Calculated properties

| compound | symmetry | system | method | remark | result |
|---|---|---|---|---|---|
| CO2 dissociation to CO + O on Ir(211) with 7.3 preadsorbed CO per nm² | - | slab cell with a surface area of 1.09 nm² | rev-vdW-DF2 | this method missed its lab check on clean surfaces' barriers; the layer has a lower arrangement that the search missed; the barrier may be too high, as the path starts above the reactants' lowest state; counts from the reactant's rearranged layer | E_TS relative to the gas-phase reactant 0.54 eV; change in apparent activation energy relative to the clean surface, both measured from the gas phase 0.76 eV |
| 2H-MoS2 (P63/mmc) with O on 6.25% of the S sites (2.3×10²¹ cm⁻³) | - | bulk layered crystal, periodic array of neutral dopants, at the undoped r2SCAN+rVV10 lattice, no spin-orbit coupling | LAK on r2SCAN+rVV10 geometries | not checked against measurements | calculated forbidden energy gap of the dopant-free host 1.080 eV |
| hexagonal Ti2AlC | No. 194 | Rh in an interstitial position | PBEsol on r2SCAN geometries | not checked against measurements | dissolution energy of Rh, referenced to bulk Rh -0.10 eV |
| α-quartz silica | No. 154 | Bi on the Si site, charge 0, spin 1/2, about C1 symmetry, nucleus: Si with 4 O at 1.59 to 1.63 Å, 1.62 Å from the atom with the most spin | PBEsol on HSE06 geometries | - | spin density integrated over the atom's Voronoi cell 0.003 electrons |
| C dangling bond (backed by three Si, a C adatom over a second-layer C) with B in place of the C near the interface of SiO2 on the polar faces of 4H-SiC | - | 0.4 Å into a-SiO2 from interface 1, SiO2/4H-SiC(0001) (Si face) | DFT-HSE06 | one site in one model; one charge is only metastable; this method missed its lab check | (0/-1) charge transition level above the VBM of 4H-SiC 3.92 eV |
| Mo((CH3)3CN)2(N(CH3)2)2 adsorbed on Si-terminated tetragonal MoSi2(112) precovered with 4.8 Cl per nm² | - | slab cell with a surface area of 1.65 nm² | rev-vdW-DF2 | this method missed its lab check on clean surfaces; the surface itself rearranges; the layer rearranges into a higher form than its reference, and a lower one may exist; it binds differently on the clean surface | change in adsorption energy relative to the clean surface (positive = weaker binding) 1.45 eV |
| cubic diamond (carbon) | - | substitutional N adjacent to a vacancy, charge 0, spin 1/2, about Cs symmetry, nucleus: C with 4 C at 1.54 to 1.57 Å, 4.4 Å from the atom with the most spin, mean of 2 alike | DFT-HSE06 | may be spin-contaminated | isotropic ¹³C hyperfine coupling constant -25.4 MHz; ¹³C anisotropic hyperfine parameter b (A∥ = a + 2b) -3.86 MHz; spin density integrated over the atom's Voronoi cell -0.031 electrons; s-projected spin magnetization within the atom's PAW sphere -0.004 electrons; p-orbital spin population in the atom's PAW sphere -0.020 electrons |
| AlSb(110) surface without adsorbates | - | reaction PH3(g) → PH2* + H* (dissociative adsorption; PH2 goes to the Al atom and H to the Sb atom) at two bonded surface atoms (bare Al and bare Sb), in-plane supercell area 1.61 nm² | transition-state theory on r2SCAN+rVV10 | this method missed its lab check on barriers | lg(r/s⁻¹) per free surface site, gas → TS, 1 Torr, 400 °C 0.0; lg(r/s⁻¹) per free surface site, gas → TS, 1 Torr, 550 °C 0.6; lg(r/s⁻¹) per free surface site, gas → TS, 1 Torr, 700 °C 1.0; log10 of the rate constant in s⁻¹ from the adsorbed state at 400 °C 3.4; log10 of the rate constant in s⁻¹ from the adsorbed state at 550 °C 5.1; log10 of the rate constant in s⁻¹ from the adsorbed state at 700 °C 6.3 |
| InGaZnO4 | P2/m | Mg on Zn's site next to N on O's site, with its cations ordered, on the O site with 2 Ga + 2 Zn neighbours at a mean 1.99 Å, net spin 1 μB at charge +2 and 0 μB at charge +1, in a metastable form at charge +1 | r2SCAN + one-dimensional multiphonon theory with HSE06 coupling | one charge is never the lowest (negative U); the pair isn't bound at some charges; from an extrapolated curve; other routes probably dominate; such values missed their lab check badly, and real capture can be far faster | direct nonradiative multiphonon electron capture cross section at T = 300 K, initial charge state +2 2.1e-15 cm² |
| an isolated pair of neutral Tc and Re atoms | - | lowest electronic state found, relative to the separate atoms | scalar-relativistic CCSD(T) | not checked against measurements; lacks spin-orbit coupling, which matters here | interatomic potential at 1.3 Å 46.26 eV; interatomic potential at 1.4 Å 25.53 eV; interatomic potential at 1.5 Å 13.00 eV; interatomic potential at 1.8 Å -0.660 eV; interatomic potential at 2 Å -1.780 eV |
| CuAu-I ordered In0.5Ga0.5As | - | S on the As site adjacent to a Ga vacancy, alloy with ordered site occupancies, energetically preferred defect structure taken separately for each charge | DFT-HSE06 | it may have changed its form; not checked against measurements | strain-induced shift in formation energy under -2% in-plane biaxial strain on (001), charge state q = 0 -82 meV |
| ZrO2, polar orthorhombic Pca21 structure, O sublattice 3.12% vacant with no charge compensation | - | (111) film at 0% biaxial strain, Zr32O62 cell, lowest unconstrained path found for polarization reversal in 32 formula units | DFT-r2SCAN | not checked against measurements; a path that begins at a vacancy wasn't tried | ferroelectric switching barrier 41.4 meV per formula unit |
| amorphous Al2O3 on amorphous InGaZnO4 | - | O vacancy with added S (charge 0; 1.6 Å into the amorphous InGaZnO4 from the interface; nearest its centre are S at 0.0 Å, Ga at 2.3 Å and In at 2.5 Å) in a stack | PBEsol on HSE06 geometries | atoms' shifts narrowly missed their lab check; one small model of the interface | change in initial-state Ga 2p binding energy caused by the defect at one atom 2.3 Å from its centre 0.67 eV; change in initial-state In 3d binding energy caused by the defect at one atom 2.5 Å from its centre 0.17 eV; change in initial-state In 3d binding energy caused by the defect at one atom 2.6 Å from its centre 0.22 eV; change in initial-state In 3d binding energy caused by the defect at one atom 2.8 Å from its centre 0.14 eV; change in initial-state O 1s binding energy caused by the defect at one atom 2.9 Å from its centre -0.15 eV; initial-state contribution to the defect-induced O 1s binding-energy shift ΔE_B of an individual atom 3.0 Å from the defect center (algebraically lower of 2 distinct shifts at that distance) -0.13 eV |
| w-aluminum nitride | - | Co on the Al site, charge state +2 | DFT-PBEsol | from a small supercell, whose images affect the defect strongly | on-site force constant of Co along the softest direction 22.6 eV/Å²; middle eigenvalue of the on-site force-constant matrix of Co 24.8 eV/Å²; on-site IFC of Co (stiffest axis) 24.8 eV/Å² |
| clean Ru(0001) | - | band of the symmetric C-H stretch of CH3 bonded to three Ru (one mode per cell) at the reacting site after the step AlMe2(OiPr) → AlMe(OiPr)* + Me*, 1.0 nm² per periodic cell | r2SCAN+rVV10 | not checked against measurements; the product may have lower forms | out-of-plane IR intensity per cell 0.0 km/mol |
| amorphous Ga-Zn-O with Ga:Zn = 1:5 | - | O atom (bonded to 4 Zn; 2.70 Å from the defect) at an O vacancy holding one H (charge -1; as H on metal; the missing O was bonded to 4 Zn; nearest metals Zn at 1.6 Å, Zn at 1.8 Å, Zn at 1.8 Å, Zn at 2.5 Å and Zn at 3.4 Å) | DFT-r2SCAN | such values missed their lab check; a learned potential made the glass; metals trap two of the electrons, and in HSE06 such forms are almost never as stable as charge +1 | C_Q(¹⁷O) 1.76 MHz; electric-field-gradient (EFG) asymmetry η 0.75 |
| orthorhombic TiSi (titanium monosilicide) | No. 62 | In in an interstitial position | DFT-r2SCAN | not checked against measurements; it pushes an atom of Si off its site | dissolution energy of In, referenced to bulk In 5.90 eV |
| N on O's site near the interface of amorphous SiO2 on amorphous InGaZnO4 | - | 0.3 Å into the amorphous SiO2 from interface 1, at a site bonded to 1 In + 1 Si + 1 Zn | DFT-HSE06 | one site in one model; includes a wider rearrangement of the stack; not converged with the cell's size; an unsure charge correction; its depth differs with its charge; this method missed its lab check; includes rebonding | mass-weighted distortion ΔQ (+5/+1) 45.0 amu^½ Å |
| P42/nmc tetragonal HfO2, Er on 6.25% of cation sites, compensating O vacancies on 1.56% of O sites | - | in-plane cell vectors of the polar phase's (111) plane scaled by +2% biaxial strain, own orientation of lowest energy, one special quasi-random Hf30Er2O63 cell | DFT-r2SCAN | the same calculation in r2SCAN+rVV10 missed its lab check; the tetragonal cell is distorted, and is tetragonal only on average | relative energy (polar Pca2_1 film = 0) 14.0 meV per formula unit |
| YAG garnet | - | Fe on the Y site | r2SCAN with HSE06 band edges | a further charge may be stable; this method missed its lab check | maximum stable charge state 1 e |
| Ni3Si | Pm-3m | L12 structure, in tension along [100], other stresses relaxed | DFT-r2SCAN | not checked against measurements; run without spin, though a magnetic state lies lower at the highest stress; in r2SCAN an instability sets in before the peak | critical engineering strain ε_c at peak tensile stress 30 % |
| zinc and zirconium co-doped GaN, hexagonal BN-like polymorph with planarity enforced, 16.7% and 16.7% of cation sites respectively | - | epitaxial constraint: wurtzite-phase (0001), biaxial strain 0%, single quasirandom configuration, Ga32Zn8Zr8N48 | DFT (LDA) | not checked against measurements | ΔE relative to the wurtzite film 358.1 meV per formula unit |
| threefold-coordinated Si atom (O_3≡Si•) near the interface of SiO2 on Si(001) (model 4) | - | 3.3 Å into the amorphous SiO2 from interface 1, total charge +1, reaction: Si-H + H on an anion → bare Si + H2 | r2SCAN + harmonic transition-state theory | one path at one site in one model; only H's modes are counted, with one too many at the saddle; no tunnelling; the same calculation in HSE06 missed its lab check | forward-rate isotope ratio, H over D, at T = 125 °C 2.7; forward-rate isotope ratio, H over D, at T = 400 °C 1.6; kinetic isotope effect on the reverse rate constant, k_H/k_D, at 125 °C 1.5; kinetic isotope effect on the reverse rate constant, k_H/k_D, at 400 °C 1.3 |
| cubic ordered In0.25Al0.75P | No. 215 | Pt on the In site, ordered alloy | DD-RSH-CAM | - | minimum stable charge state -2 e |
| an O dangling bond (backed by one Hf) near the interface of amorphous HfO2 on monolayer MoS2 | - | 1.4 Å into the amorphous HfO2 from interface 1, total charge 0, reaction: O-H + H′2 → O-H′ + HH′ | r2SCAN+rVV10 | one path at one site in one model; not checked against measurements | initial-state energy relative to the isolated neutral passivated site and gas-phase H2 0.27 eV; final-state energy E_FS measured from the neutral passivated site and gas-phase H2 at infinite separation 0.27 eV |
| F2 adsorbed on bare GaAs(110) | - | coverage 0.74 per nm², reacted: split into F (on As) and F (on Ga), 1 F-F bond opened | r2SCAN+rVV10 | - | net Bader charge on the adsorbate's original atoms -1.43 e; E_vac(after adsorption) − E_vac(before adsorption) 0.43 eV |
| wurtzite beryllium oxide | - | migration of the Ar interstitial, path: the lowest for long-range travel, charge 0 | DFT-PBEsol | not checked against measurements | migration barrier E_m 1.12 eV |
| rutile GeO2 | P42/mnm | As on Ge's site next to Sb on Ge's site, charge 0 | DFT-r2SCAN | such values missed their lab check | ΔE_B(O 1s) relative to the perfect crystal (initial state, mean of 2 atoms 1.4 Å from the defect centre) -0.37 eV; oxygen 1s initial-state chemical shift in binding energy, referenced to the perfect lattice and averaged over the 2 atoms in the lower-valued of 2 distinct sets lying 2.5 Å from the centre of the defect -0.28 eV; oxygen 1s initial-state chemical shift in binding energy, referenced to the perfect lattice and averaged over the 2 atoms in the higher-valued of 2 distinct sets lying 2.5 Å from the centre of the defect 0.33 eV; ΔE_B(O 1s) relative to the perfect crystal (initial state, mean of 2 atoms 3.2 Å from the defect centre) -0.07 eV; ΔE_B(O 1s) relative to the perfect crystal (initial state, mean of 2 atoms 3.3 Å from the defect centre) 0.35 eV; ΔE_B(O 1s) relative to the perfect crystal (initial state, mean of 2 atoms 3.6 Å from the defect centre) -0.01 eV |
| reaction SiH3N(CH3)2* → N(CH3)2* + SiH3* on Ni/Si-terminated NiSi(111) precovered with 1.9 (Cp) per nm² | - | slab cell with a surface area of 1.54 nm² | harmonic transition-state theory on r2SCAN+rVV10//rev-vdW-DF2 | the same calculation in rev-vdW-DF2 missed its lab check on clean surfaces' barriers; a lower path, on which other bonds change too, may exist; any barrier to entering the layer is left out; may be too fast, as any rise to the separated fragments isn't counted | log10 of the reactive sticking coefficient at 300 °C, neglecting site blocking by the layer -2.5 |
| Mn-substituted ZnO in the zinc blende structure, with a Mn cation site fraction of 4.17% | - | zero pressure, one Zn46Mn2O48 SQS | DFT-PBEsol | not checked against measurements | unit-cell parameter a 4.553 angstrom |
| β-Si3N4(0001) with 6.0 F and 6.0 NH per nm² | - | etch step (*N)2SiF2 + HF(g) + HF(g) → (*N)SiF3 + *NH + HF(g) (HF breaking the Si-N back bond, with a second HF as the proton's relay; once the site has reacted with 1 HF; the site also has a dative bond to *NH2), 1.50 nm² cell | r2SCAN+rVV10 | not checked against measurements; other bonds change too | ΣE(isolated products) − ΣE(isolated reactants) -1.65 eV; reaction energy from separated reactants to separated products at the most favorable site found -1.72 eV; reaction energy from separated reactants to adsorbed products -2.07 eV; desorption energy of the gas-phase product 0.42 eV |
| a shorted capacitor of polar (Pca21) Hf0.5Zr0.5O2 (001) between Ti-ended TiN(111) electrodes | - | 8 cation planes thick, ordered alloy, rock-salt TiN strained to fit the film, abrupt single-domain model, polarization counted from cubic fluorite, with Hf in place of all the outermost cations at its top interface, polarized toward the top interface | RPBE on r2SCAN+rVV10 geometries | not checked against measurements; the reference film became distorted at an interface | change in conduction band offset at the top electrode relative to the stoichiometric interface 0.57 eV |